Computed values

| Compound | System | Method | Remark | TS energy relative to separated reactants [eV] | Reaction barrier from the adsorbed state [eV] | Change in transition-state energy due to the inhibitor (inhibited − uninhibited, most favorable site on each) [eV] |
|---|---|---|---|---|---|---|
| amorphous HfO2 film surface with an areal OH density of 6.7/nm² | reaction HfCl4 → HfCl3* + Cl* at a full inhibitor layer of octylphosphonic acid (bound by OctPO3H2 + OH* → PC8H17O3* + H* + H2O; 5.0 per nm²), 1.19 nm² surface unit cell | optB88-vdW//r2SCAN+rVV10 | not checked against measurements; from a constrained structure, not a true saddle; one patch of a glass that a learned potential made; the reference layer relaxed to a lower form | 3.27 | 3.76 | 5.27 |